formula & symmetry & system & functional & remark & result \\
\hline
HF-modified (1.7 nm⁻²) reconstructed a-Si₃N₄ surface with NH₂ and NH & - & recoil ejection of Si(NH2)2 from the surface, COM kick to Si(NH₂)₂ along the outward normal, 2 Si-N bonds to slab, group's Si at depth 1.98 Å from topmost atom, A_cell = 1.16 nm², T = 0 K & r2SCAN+rVV10 on r2SCAN geometries & not checked against measurements; a learned potential made the glass & single-point removal energy of neutral Si(NH₂)₂ with no geometry optimization 9.19 eV \\
Ta₂N & P-3m1, No. 164 & free-standing 2.45 nm thick (0001) film, [11-20] transport at 300 K, 15 atomic layers, two Ta-terminated surfaces with an as-cut outer Ta–N interlayer distance of 1.26 Å & DFT-r2SCAN & not checked against measurements & ballistic conductance per unit width G/W 17.0 G₀/nm; Sharvin conductance per unit area 0.539 ×10¹⁵ S/m²; Sharvin conductance per unit area relative to the bulk value 0.766; conductivity relative to bulk at the same constant relaxation time 0.598 \\
bixbyite In2O3 & Ia-3 & Ti on In's site next to Zn on In's site, charge +1, spin 1/2, on the In site with 6 O at a mean 2.19 Å and the In site with 6 O at a mean 2.19 Å, about C1 symmetry, nucleus: In with 6 O at 2.15 to 2.19 Å, 2.16 Å from the atom with the most spin & PBEsol on HSE06 geometries & a lower, rearranged state exists; the isotropic part lacks core polarization & Fermi contact hyperfine parameter a of ¹¹⁵In -107 MHz; anisotropic ¹¹⁵In hyperfine interaction constant b (A∥ = a + 2b) -2.24 MHz \\
CH₃CH₂OH* dissociation to CH₃CHOH* + H* on F/Rh(111) with 9.9 F atoms/nm² & - & lateral cell area: 1.01 nm² & rev-vdW-DF2 & this method missed its lab check on clean surfaces' barriers; any barrier to entering the layer is left out & transition-state level on the energy profile, with the gas-phase reactant as zero -0.75 eV \\
monoclinic HfO₂ & - & C–Ba complex (C_O–Ba_Hf), most favourable atomic arrangement for each defect charge & DD-r2SCAN & not checked against measurements & defect relaxation volume in charge state +2 at EF = E_VBM 16.8 Å^3; relaxation volume at charge +2, Fermi level at the bottom of the conduction band 19.3 Å^3; strain derivative of the defect formation energy, dE_f/dε, for biaxial tension in the (001) plane, q = +2, EF at the VBM -242 meV/%; dE^f/dε under [100] uniaxial tension, charge state +2, EF = EV -23 meV/% \\
the reaction SiH3CH3* → CH3* + SiH3* on Co/Si-terminated CoSi(100) precovered with 20.5 Co per nm² & - & 1.17 nm² cell & RPBE//rev-vdW-DF2 & not checked against measurements; a pose with a barely broken bond is lower; an adsorbed state may be short-lived; it may split as it lands & energy of reaction with all species adsorbed separately -0.25 eV \\
4H-SiC & P6₃mc, No. 186 & Ir interstitial defect (Irᵢ), 4H polytype, charge +2, spin 1/2, about Cs symmetry, nucleus: Ir with 6 C at 2.17 to 2.36 Å and 5 Si at 2.18 to 2.63 Å, part of the defect and with the most spin & DFT-HSE06 & transition-metal guests' couplings missed their lab check; this charge is never the stable one; sensitive to the k-mesh; much of the isotropic part may be the PAW potential's error; the PAW potential made test molecules' isotropic parts too large; the orbital term is left out, and may be large; the isotropic part lacks core polarization; in a test radical the isotropic part was over 25% off the all-electron value & principal value of A(¹⁹³Ir) with the smallest absolute value -16.9 MHz; iridium-193 hyperfine tensor eigenvalue with the second-largest absolute value -61.6 MHz; ¹⁹³Ir A-tensor principal component of greatest magnitude -63.1 MHz \\
In-Ga-O in the amorphous phase (In:Ga at. ratio 2:1) & - & O atom (bonded to 1 In and 2 Ga; 3.68 Å from the defect) at interstitial H (charge -1; as a hydroxyl; nearest metals In at 2.8 Å, In at 2.8 Å, In at 3.0 Å, In at 3.0 Å and In at 3.2 Å) & LAK on r2SCAN geometries & such values missed their lab check; a learned potential made the glass; metals trap two of the electrons, and in HSE06 such forms are almost never as stable as charge +1; includes a lasting rearrangement of the glass & ¹⁷O quadrupolar coupling constant C_Q 5.46 MHz \\
surface reaction O₃* → O₂* + O* over Ir(111) at a Me-amd coverage of 2.5 per nm² & - & 1.61 nm² cell, Me-amd: N,N'-dimethylacetamidinate & RPBE//rev-vdW-DF2 & an adsorbed state may be short-lived; no saddle was found on the path & ΔE from the separately adsorbed products to the top of the proposed path 2.09 eV \\
N₂O(ads) → N₂(ads) + O(ads) on Mo(110) at a CO precoverage of 10.7 nm⁻² & - & lateral cell area: 1.12 nm² & optB88-vdW//rev-vdW-DF2 & the same calculation in rev-vdW-DF2 missed its lab check on clean surfaces' barriers; an adsorbed state may be short-lived; the layer rearranges into a higher form than its reference, and a lower one may exist & intrinsic activation energy of the surface step, from the adsorbed reactant 0.11 eV \\
α-Al₂O₃ & R-3c, No. 167 & Te-on-O substitution (Te_O), spin-polarized, total moment 0 μB at charge state +4 and 1 μB at charge state +3 & HISS & it has rearranged away from the named sites; one charge is never the lowest (negative U); an unsure charge correction; such values missed their lab check & structural relaxation energy of the q = +4 state from the atomic positions of the q = +3 state 1.68 eV; Huang–Rhys factor S for relaxation in charge state +4 from the geometry of charge state +3 40; effective mode energy in charge state +4, one-dimensional +4/+3 configuration coordinate 35 meV; structural relaxation energy of the q = +3 state from the atomic positions of the q = +4 state 1.72 eV; Huang–Rhys factor S for relaxation in charge state +3 from the geometry of charge state +4 41; effective mode energy in charge state +3, one-dimensional +4/+3 configuration coordinate 35 meV \\
Ga-Zn-O in the amorphous phase (Ga:Zn at. ratio 1:5) & - & O atom (of a hydroxyl; neighbours Zn at 1.94 Å (which has 4 O), Zn at 2.05 Å (4 O), Zn at 2.07 Å (4 O); H at 1.003 Å; 1.0 Å from the defect) at interstitial H (charge +1; as a hydroxyl; nearest metals Zn at 2.4 Å, Zn at 2.4 Å, Zn at 2.6 Å, Zn at 2.8 Å and Zn at 2.8 Å), broadening = 1 eV, energy calibrated to expt. ZnO peak & r2SCAN with a full core hole & such values missed their lab check; a learned potential made the glass; includes a lasting rearrangement of the glass & E_onset (O K-edge, σ = 0.25 Mb) 533.85 eV; O K-edge XAS centroid (528–548 eV) 539.53 eV; energy of the sole O K-edge XANES peak 539.2 eV \\
monoclinic ZrO2 & P21/c & N on O's site next to N on O's site, charge +3, spin 1/2, on the O site with 3 Zr at a mean 2.09 Å and the O site with 3 Zr at a mean 2.09 Å, about C1 symmetry, nucleus: Zr with 6 O at 2.04 to 2.26 Å and 1 N at 2.49 Å, 2.49 Å from the atom with the most spin & DFT-HSE06 & - & quadrupolar coupling constant of ⁹¹Zr -53.5 MHz; asymmetry of the EFG tensor 0.43; net spin within the atom's Voronoi cell 0.021 electrons; s-orbital spin population in the atom's PAW sphere 0.003 electrons; Np↑ − Np↓ in the atom's PAW sphere 0.002 electrons; atomic d spin population ρd (PAW sphere) 0.011 electrons \\
the aqueous oxidation of the Si-Si bond of SiF2-Si on an edge of a ten-atom cage cut from silicon and capped with H, as on a (100) face (a cluster model of silicon) by H2O2 with NH3 & - & 3 further explicit waters, etchant at 1 mol/L, its parts already together, multistep oxidation & r2SCAN-D4/SMD//B3LYP-D4 & this method missed its lab check & Gibbs free energy barrier at 25 °C (largest rise from the reactants or any preceding minimum) 32.2 kJ mol⁻¹; decadic logarithm of the Eyring–Polanyi rate per bond in s⁻¹ at 25 °C with the pre-formed etchant complex at 1 mol dm⁻³ 7.2 \\
(Mg, Ti) co-doped layered hexagonal AlN with 16.7% Mg and 16.7% Ti on the cation sites, layers held flat & - & 0% biaxial strain relative to the wurtzite phase's (0001) plane, one Al₃₂Mg₈Ti₈N₄₈ SQS cell & r2SCAN+rVV10 & not checked against measurements & energy relative to the wurtzite film 252.8 meV per formula unit \\
GaAs & - & C–As complex (C_As–As_Ga), most favourable atomic arrangement for each defect charge & DFT-HSE06 & - & defect relaxation volume in charge state -1 at EF = E_VBM -17.2 Å^3; relaxation volume at charge -1, Fermi level at the bottom of the conduction band -35.9 Å^3; strain derivative of the defect formation energy, dE_f/dε, for biaxial tension in the (001) plane, q = -1, EF at the VBM 89 meV/%; strain sensitivity of the defect formation energy under [110] uniaxial tensile stress, signed minimum over orientations (q = -1, Fermi level at VBM) 37 meV/%; maximum strain derivative of the defect formation energy over orientations, uniaxial tension along [110], charge state -1, Fermi level at the VBM 50 meV/% \\